[DD-PBE0 on HSE06 geometries] c-boron nitride, nitrogen-site vacancy next to oxygen at the nitrogen position, charge +1, spin 1/2, about Cs symmetry, nucleus: B with 3 N at 1.51 to 1.52 Å, 2.49 Å from the atom with the most spin, mean of 2 alike (remark: this charge is never the stable one): a_iso(¹¹B) = 34.0 MHz, b(¹¹B) (A∥ = a + 2b) = 7.61 MHz, CQ(¹¹B) = 2.68 MHz, N↑ − N↓ in the atom's Voronoi cell = 0.108 electrons